- ScZrRu3Ni3 [P-4m2], +0.8% [110] uniaxial strain: GGA-PBEsol density of states within about 0.2 eV of the Fermi level 1.006 states/eV per atom, energy relative to the unstrained cell 0.508 meV/atom, uniaxial stress, positive in tension 1.698 GPa
- DyFeCo4 [P-6m2], under biaxial strain of +1% in the (0001) plane: GGA-PBEsol density of states within about 0.2 eV of the Fermi level 2.105 states/eV per atom, spin polarisation near the Fermi level -80.24 %, largest spin moment on one atom 4.587 μB, energy relative to the unstrained cell 2.113 meV/atom, mean in-plane stress, positive in tension 2.165 GPa
- LuNbSe4 [P-6m2]: LDA (VWN) density of states within about 0.2 eV of the Fermi level 1.068 states/eV per atom
- hexagonal NiSb, under biaxial strain of -1% in the (0001) plane: r²SCAN density of states within about 0.2 eV of the Fermi level 0.421 states/eV per atom, mean Fermi velocity 6.921 10⁵ m/s, energy relative to the unstrained cell 2.467 meV/atom, mean in-plane stress, positive in tension -2.408 GPa
- PtPd4 [R-3m], +2% [0001] uniaxial strain: rev-vdW-DF2 density of states within about 0.2 eV of the Fermi level 1.975 states/eV per atom
- MoAg [Cmmm]: r²SCAN density of states within about 0.2 eV of the Fermi level 0.651 states/eV per atom, mean Fermi velocity 5.983 10⁵ m/s
- hcp Ru [P6_3/mmc]: DFT-LDA density of states within about 0.2 eV of the Fermi level 0.812 states/eV per atom, mean Fermi velocity 6.468 10⁵ m/s
- PtSi [F-43m]: GGA-PBE density of states within about 0.2 eV of the Fermi level 0.412 states/eV per atom, mean Fermi velocity 9.462 10⁵ m/s, shear modulus (Hill average) 3.13 GPa, Young's modulus (Hill average) 9.31 GPa, energy relative to the Pnma structure 262.2 meV/atom
- Zr2TiNbC2Si2 [Pmm2]: MS2 density of states within about 0.2 eV of the Fermi level 0.484 states/eV per atom
- Li2CuSb [Fm-3m]: GGA-PBE density of states within about 0.2 eV of the Fermi level 0.334 states/eV per atom, mean Fermi velocity 6.239 10⁵ m/s
- La3AlB [Pm-3m], on the lattice of La3AlC: GGA-PBE density of states within about 0.2 eV of the Fermi level 0.975 states/eV per atom
- Ga2B2N3P [P3m1]: MS2 density of states within about 0.2 eV of the Fermi level 0.218 states/eV per atom
- Sc3BBi [Pm-3m]: DFT-LDA density of states within about 0.2 eV of the Fermi level 0.539 states/eV per atom
- BaIrAgIn2 [I4mm]: LAK density of states within about 0.2 eV of the Fermi level 0.544 states/eV per atom
- Ag2AuSn [P3m1], ε_biax = +1.5% in the (0001) plane, all other strains zero: GGA-PBEsol (remark: doubtful) density of states within about 0.2 eV of the Fermi level 0.315 states/eV per atom
- PtCuAl4 [P4/mmm]: TPSS density of states within about 0.2 eV of the Fermi level 0.355 states/eV per atom
- PtCoSi2 [Pmc2_1], +1.2% [100] uniaxial strain: r²SCAN density of states within about 0.2 eV of the Fermi level 0.181 states/eV per atom
- Ho [P6_3/mmc]: GGA-PBE density of states within about 0.2 eV of the Fermi level 5.150 states/eV per atom, mean Fermi velocity 0.852 10⁵ m/s, spin polarisation near the Fermi level -64.34 %, largest spin moment on one atom 3.481 μB [experiment: ordered moment = 9.5 μB (hexagonal, for Ho, neutron diffraction)]
- HfWN2 [P-6m2], +3% strain along the [1-100] axis, no transverse cell relaxation: GGA-PBE density of states within about 0.2 eV of the Fermi level 0.334 states/eV per atom
- Li6CSe [P-6m2], on the lattice of Li6CS: GGA-PBEsol density of states within about 0.2 eV of the Fermi level 0.107 states/eV per atom
- PrNi2Sb2 [I4/mmm]: PBE+U (remark: not the ground state; doubtful: the cell isn't fully relaxed) density of states within about 0.2 eV of the Fermi level 0.397 states/eV per atom, spin polarisation near the Fermi level -1.66 %, largest spin moment on one atom 1.929 μB
- BiTe [Fm-3m]: revTPSS (remark: doubtful) density of states within about 0.2 eV of the Fermi level 0.828 states/eV per atom, mean Fermi velocity 11.45 10⁵ m/s
- Pd5CdAs [P4/mmm], -2.25% uniaxial strain along [001], other dimensions held: GGA-PBE density of states within about 0.2 eV of the Fermi level 0.358 states/eV per atom, energy relative to the unstrained cell 5.303 meV/atom, uniaxial stress, positive in tension -4.698 GPa
- MoPtSe4 [P2/m]: rVV10 (remark: not the ground state) density of states within about 0.2 eV of the Fermi level 0.619 states/eV per atom, spin polarisation near the Fermi level 0.84 %, largest spin moment on one atom 0.317 μB
- WSi2 [P6/mmm]: rSCAN density of states within about 0.2 eV of the Fermi level 0.399 states/eV per atom
- B2 TiRu [Pm-3m], +2.4% [110] uniaxial strain: r²SCAN density of states within about 0.2 eV of the Fermi level 0.223 states/eV per atom, mean Fermi velocity 7.333 10⁵ m/s, energy relative to the unstrained cell 6.431 meV/atom, uniaxial stress, positive in tension 6.324 GPa
- CdCuZnTe3 [Imm2], +0.5% [010] uniaxial strain: GGA-PBE density of states within about 0.2 eV of the Fermi level 0.504 states/eV per atom
- Hf2Ti2VN5 [I4/mmm], at 4 GPa: PW91 density of states within about 0.2 eV of the Fermi level 0.471 states/eV per atom
- TiTaO4 [R-3m]: GGA-PBEsol density of states within about 0.2 eV of the Fermi level 0.685 states/eV per atom, spin polarisation near the Fermi level 90.42 %, largest spin moment on one atom 0.748 μB
- ZrPtSe4 [P-3m1]: DFT-LDA density of states within about 0.2 eV of the Fermi level 0.186 states/eV per atom
- FeCoPtNi [Pmmm], under biaxial strain of -2.4% in the (010) plane: DFT-LDA density of states within about 0.2 eV of the Fermi level 0.752 states/eV per atom, mean Fermi velocity 3.724 10⁵ m/s, spin polarisation near the Fermi level -32.92 %, largest spin moment on one atom 2.770 μB
- MgGePSb [R3m]: GGA-PBE density of states within about 0.2 eV of the Fermi level 0.585 states/eV per atom